PET-MAD-S 1.6 (machine-learned potential) predicts that Al1 C2 S1 Ti4 (P-6m2, No. 187) has a compression modulus of 148 GPa.